Calculated properties

copper thiochromite(100) (Fd3̄m), outermost layer Cr₂S₄, subsurface Cu and, on the other side, outermost layer Cu, subsurface Cr₂S₄
functional: r2SCAN
mean surface energy: 0.77 J/m²
mean tensile surface stress averaged over directions: -0.2 N/m

wurtzite AlN (P63mc), Ca on Al's site next to Mg on Al's site
functional: HSE06
net spin moment (charge -1): 1 μB
net spin moment (charge -2): 0 μB

Y₃Au₃Sb₄ (I4̄3d), antimony interstitial, growth conditions giving the lowest defect formation energy
functional: r²SCAN with HSE06 band edges
remark: further charges may be stable
formation energy with Fermi level at valence band top (charge +1): 2.22 eV
formation energy with Fermi level at valence band top (charge 0): 3.19 eV

BiSc₃S₆(001) (P2₁/m), outermost layer Sc, subsurface S, from the bulk band edges
functional: r2SCAN
electron affinity: 3.72 eV

In(SeO₃)(OH) (P1̄), hydrogen interstitial
functional: r²SCAN with HSE06 band edges
emission width at 300 K (hole capture at charge 0): 0.83 eV

HfO2 (Pca21), Er on Hf's site
functional: r²SCAN with HSE06 band edges
remark: 4f levels left out
transition level above valence band (0/-1): 0.81 eV
transition level below conduction band (0/-1): 5.28 eV

niobium(V) oxide (P1), hole self-trapping
functional: r2SCAN
trapping energy: 0.73 eV
level above valence band: 1.89 eV
distortion energy: 1.16 eV
hopping barrier: 0.21 eV

CaRu₂As₂ (I4/mmm), paired As-on-Ru and Ru-on-As antisites, charge: 0
functional: r2SCAN
energy to exchange two nearby atoms: 3.91 eV

ilmenite-type manganese metagermanate(0001), outermost layer Mn, subsurface 3 O, from the bulk band edges
functional: r²SCAN+U
electron affinity: 1.88 eV

rhombohedral Cr2Se3 (R-3)
functional: r2SCAN
nearest neighbours (Cr–Se): 2.52 Å

hexagonal germania, germanium-site yttrium neighboring germanium-site hafnium
functional: HSE06
remark: the host may rearrange around Hf_Ge–Y_Ge(+2); shallow levels aren't counted
highest stable charge: 2 e

HoZn₂(011) (Imma), outermost layer HoZn, subsurface Zn
functional: r2SCAN
outer atoms move out from slab middle (Ho): -0.04 Å
outer atoms move out from slab middle (Zn): -0.22 Å

ordered CdTe₀.₇₅S₀.₂₅ (Pmn2₁), sulfur-site nitrogen, growth conditions giving the lowest defect formation energy
functional: r²SCAN+rVV10 with HSE06 band edges
formation energy with Fermi level at valence band top (charge 0): 3.25 eV
formation energy with Fermi level at valence band top (charge -1): 3.33 eV

K₂Co(HPO₃)₂·2H₂O(001) (C2/m), outermost layer H, subsurface O
functional: r²SCAN+U
surface energy: 0.13 J/m²

SrMg₂N₂ (P3̄m1), paired Mg-on-Sr and Sr-on-Mg antisites, charge: 0
functional: r2SCAN
energy to exchange two nearby atoms: 2.75 eV

YPuBr₅ (P2₁/m)
functional: r²SCAN+rVV10
magnetic moment: 0.86 μB per atom